α-cristobalite SiO2(101) with 4.9 single silanols per nm², gain peak (mostly the symmetric C-H stretch of CH3 bonded to N) in the infrared difference spectrum (after less before, reacting groups only, field normal to the surface, 20 cm-1 line width) of the step Hf-O-H* + Hf(NMe2)4 → Hf-O-Hf(NMe2)3* + HNMe2 (earlier: HfCl4 binds at O-H and loses Cl as HCl, then H2O replaces the grafted group's Cl with OH, releasing HCl (three times)), 1.6 nm² cell by r²SCAN+rVV10 (remark: such values missed their lab check in r2SCAN+rVV10; the product may have lower forms) => harmonic wavenumber 2936 cm-1